Computed values

MgRh₂Tl (Fm3̄m, no. 225) by isotropic Eliashberg theory in PBEsol => superconducting critical temperature Tc from the isotropic Eliashberg equations 0.0 K
MgO (Fm-3m), temperature: 300, carriers: electrons, doping: 19 by r2SCAN's bands with HSE06's correction to the gap (without spin-orbit coupling) => theoretical energy gap Eg of the underlying band structure 6.56 eV
LaCuTeS (P2₁/c, no. 14) by r2SCAN+rVV10 => theoretical bandgap energy 0.7 eV
Ba(N₃)Cl (P2₁/m, no. 11) by r2SCAN+rVV10 => cell volume per atom 19 Å³ per atom
Pd4PtZnSe (P4/mmm) by r2SCAN meta-GGA => net magnetic moment μ 0.0 μB per atom
AgMo₆S₈ Chevrel phase by r2SCAN+rVV10 => ρ_calc 5.79 g/cm3, decomposition energy ΔEd (compound minus competing phases) 39 meV atom⁻¹, cohesive energy per atom 5.01 eV per atom, density of states at the Fermi level 0.49 per eV per atom
Sb4Br3 (P-3) by HSE06 hybrid DFT => theoretical Eg^dir 1.40 eV
SrZrN₂ (R3̄m, no. 166) by r2SCAN meta-GGA => theoretical bandgap energy 0.6 eV